DFT results

rutile magnesium difluoride; r²SCAN; specific heat at 300 K: 0.981 J/(g K)